DFT results

amorphous HfO2 with 6.7 OH per nm², reaction Hf(NMe2)4 → HfC8H24N4(H)* (in which the surface's O-H bond parts, with what it took from the surface in brackets; Hf(NMe2)4 = tetrakis(dimethylamido)hafnium) at a full inhibitor layer of isopropanol (bound by iPrOH + OH* → C3H7O* + H2O; 5.0 per nm²), less one molecule per cell,, 1.19 nm² cell; HSE06-D3(BJ)//r²SCAN+rVV10 (remark: not checked against measurements; one patch of a glass that a learned potential made); apparent barrier (transition state vs. separated reactants) 0.35 eV; E_TS − E_IS, with the adsorbed state as initial state (IS) 1.10 eV; ΔE_rxn (separated reactants → adsorbed products) 0.23 eV
clean TiN (100) facet, (ethylcyclopentadienyl)(pyrrolyl)ruthenium adsorbed on a full inhibitor layer of aniline (bound by aniline → C6H6N* + ½ H2; 4.5 per nm²), less one molecule per cell,, 1.78 nm² supercell, gas pressure 10 Pa; transition-state theory on r²SCAN+rVV10 (remark: not checked against measurements; with estimated vibrations); log10 of the equilibrium fractional coverage of the molecular (non-dissociated) precursor state at 250 °C, ignoring its reactions -8.9
(2×1)-reconstructed Si(100) with each dimer capped by one OH and one H (OH groups all on the same side of the row), (cyclopentadienyl)tris(dimethylamido)hafnium adsorbed, 1.18 nm² of surface per supercell; optB88-vdW//r²SCAN+rVV10 (remark: not checked against measurements); E_ads of the molecule (negative = bound) -1.14 eV
bare Cu(111), reaction [C2H3O2]* + HfI4 → I* + [C2H3O2]HfI3* at a full inhibitor layer of acetic acid (bound by AcOH → C2H3O2* + ½ H2; 6.7 per nm²), 1.48 nm² cell; optB88-vdW//r²SCAN+rVV10 (remark: not checked against measurements; the top may be a constrained point on the way into the layer); apparent barrier (transition state vs. separated reactants) -0.39 eV